First-principles data

InGaZnO₄ (amorphous, quench rate = 3 K/ps), O atom (bonded to 2 In and 2 Ga; 3.59 Å from the defect) at interstitial H (charge -1; as H on metal; nearest metals Ga at 1.7 Å, Zn at 1.9 Å, Ga at 2.4 Å, Ga at 2.6 Å and Ga at 3.2 Å)
functional: HSE06 on r2SCAN geometries
remark: such values missed their lab check; a learned potential made the glass; usually not the lowest form at this charge
¹⁷O quadrupolar coupling constant C_Q: -3.75 MHz